Simulation summary

## UTlNaBr6 (P-31c)
r2SCAN+U results
closest U–Br contact distance: 2.80 Å
closest Na–Br contact distance: 2.97 Å
closest Tl–Br contact distance: 3.32 Å

## MoTi2Hf (Immm)
r2SCAN meta-GGA results
average Bader charge of Hf: 0.61 e
average Bader charge of Ti: 0.68 e
average Bader charge of Mo: -1.97 e